Simulation summary

GW (G0W0@r2SCAN) run on ordered HgTe0.5S0.5 [P1], uniaxially strained by +3.6% along [100] finished: calculated smallest direct gap = 1.548 eV
HSE06 hybrid DFT run on InSe [I4/mmm], (110) in-plane biaxial strain of -3% (remark: doubtful) finished: calculated smallest direct gap = 1.694 eV [measured: unstrained InSe (hexagonal layered): smallest direct gap = 1.4 eV]